With HSE06 ΔSCF on r2SCAN+rVV10 geometries, we obtain for a C atom (in C10H10Ni; bonded to H and 2 C, and to Si of the surface) of reacted NiCp2 (turned into C11H13Ni (with CH3 from the slab, on Si)) on α-cristobalite SiO2(101) with 2.4 OSiMe3 and 2.4 OH per nm² (coverage 0.61 per nm²) (remark: its lab check passed, but had no case like this; one of several forms of this termination; other products may be lower) a core-level C 1s binding energy (from the vacuum level of the adsorbate-free surface, calibrated to one measured line) of 288.60 eV.